First-principles data

1. C40 VSi2 in P6422, #181, (0001) surface plane, 8.4 Å thick layer: DFT (PBEsol) near-Fermi-level density of states (DOS, window half-width ≈ 0.2 eV) 0.664 states/eV per atom, near-E_F spin polarization -7.15 %, largest local magnetic moment (spin contribution) 0.910 Bohr magnetons
2. diamond-cubic Ge in Fd-3m, (110) surface, 8.0 Å film, hydrogen-capped: RPBE theoretical lowest direct bandgap 0.963 eV
3. ordered Cd0.5Zn0.5ClBr in Cm, #8, 2D sheet, 1L: PBE+D3(BJ) IP 7.22 eV
4. ZrTiSe2S2 in P3m1, Br substituting for S (site 3 of 4), 1 in 12: PBE+D3(BJ) substitution energy E_sub -0.01 eV